gaseous WS2⁻, quartet, anion of: tungsten disulfide by ωB97X-D3(BJ) → W(center)–S(ligand) distance 2.179 Å, angle subtended at W by two S atoms 139 °
the aqueous cleavage of the Ge-O bond of GeCl2(OH)-OGeH3 (a cluster model of GeO2) by F⁻, 3 further explicit waters, etchant at 1 mol/L, associative path by PBE0-D3(BJ)/SMD//B3LYP-D4 (remark: this method missed its lab check) → activation free energy at 25 °C (largest rise from the reactants or any earlier minimum) 37.5 kJ/mol, log10 of the Eyring rate constant per bond (s⁻¹) at 25 °C and 1 M etchant 6.2
methylated amorphous SiO2 (a model of SiOCH), with 2.8 Si-CH3 and 1.4 OH per nm², reaction [C4H10O3Si]H* + RuO4 → [C4H10O3Si]ORuO2(OH)* at a full inhibitor layer of butyltrihydroxysilane (bound by Si(nBu)(OH)3 → SiC4H11O3* + H*; 2.8 per nm²), 1.45 nm² cell by ωB97M-V//r2SCAN+rVV10 (remark: not checked against measurements; an unconfirmed saddle; its electronic state is in doubt; one patch of a glass that a learned potential made; the slab may have a lower form) → transition-state energy relative to the separated reactants 0.64 eV, reaction barrier from the adsorbed state 1.15 eV
gaseous SnF2(OH)2, name: difluorodihydroxotin by ωB97M-V//ωB97X-D3(BJ) → ΔE_relax (cation, neutral geometry → cation geometry) -1.11 eV, energy of the relaxed anion relative to the anion at the neutral geometry -1.05 eV
GaSb (space group F-43m), interstitial Na at the (110) antiphase boundary, charge state +1 by r2SCAN (VASP) (remark: not checked against measurements) → defect–fault interaction energy at the energetically preferred fault site, negative if attractive 0.053 eV, E_seg at the most stable site near the fault, negative for binding -0.048 eV
AlN (wurtzite), Mg content 16.7% and Ta content 8.33% of cation sites, (0001) film, in-plane biaxial strain 0%, a single quasi-random Al36Mg8Ta4N48 configuration by r2SCAN (remark: not checked against measurements) → longitudinal sound velocity v_33^D 8.91 km/s
reaction Rh(C2H4)2(Cp)* → Rh(C2H4)2* + (Cp)* on Si-terminated MnP-type RhSi(011) (axes b < a < c) by rev-vdW-DF2 (remark: this method puts whole depositions too far uphill) → ΔE_r (each adsorbed species calculated separately) -1.70 eV
β-ZrF4(100), reaction Zr* + 4 F* + NH3(g) → Zr vacancy + ZrF3(NH2)(g) + HF(g) at a top Zr atom (originally bonded to 6 F), 1.54 nm² cell by r2SCAN+rVV10 (remark: this method missed its lab check on which materials etch) → ΔE_rxn per atom removed (overall reaction) 4.71 eV